Simulation summary

Q: What does r2SCAN give for Zr<sub>2</sub>SeS<sub>2</sub> [C2/c, monoclinic]?
A: The reflectance (450 nm) is 23 %, the reflectance (550 nm) is 25 %, the reflectance (633 nm) is 31 % and the reflectance (650 nm) is 33 %.

Task: estimate the r2SCAN result for Rh<sub>6</sub>SrAs<sub>4</sub> [P-6m2, hexagonal].
Answer: reflectance (450 nm) 53 %, reflectance (550 nm) 53 %, reflectance (633 nm) 50 % and reflectance (650 nm) 51 %

Q: What does r2SCAN give for Sr2Au7Ga [P-4m2]?
A: The reflectance (450 nm) is 43 %, the reflectance (550 nm) is 56 %, the reflectance (633 nm) is 67 % and the reflectance (650 nm) is 67 %.

Task: estimate the r2SCAN result for ZrMn4P2 [P42/mnm].
Answer: reflectance (450 nm) 50 %, reflectance (550 nm) 52 %, reflectance (633 nm) 54 % and reflectance (650 nm) 55 %